| compound | symmetry | functional | ΔEf [eV/atom] |
|---|---|---|---|
| KCu₄MgV₃O₁₃ | P2₁/m | r2SCAN+U | -1.9 |
| Ca₃BiRu₄O₁₄ | R-3m | r²SCAN | -1.8 |
| NiPtCuAl | F-43m | r²SCAN | -0.5 |
| Sr2Pd4GaGe3 | P-4m2 | r²SCAN | -0.7 |
| Pu₂ICl₃ | C2/m | r2SCAN+rVV10 | -2.0 |
| Rh2RuO6 | P42/mnm | r²SCAN | -1.1 |
| MgPd₉Bi₂ | P4/mmm | r²SCAN | -0.3 |
| Ag2OsCl4F2 | C2/m | r2SCAN+rVV10 | -1.0 |